DFT results

formula & system & theory & effective coordination number of cerium & mean bond length around Ce [Å] \\
\hline
t-phase ZrO$_2$ (space group P42/nmc) with 6.25 cation% Si and 6.25 cation% Ce & zero stress, one Zr$_{28}$Si$_2$Ce$_2$O$_{64}$ special quasirandom structure (SQS) & r2SCAN+rVV10 & 7.4 & 2.296 \\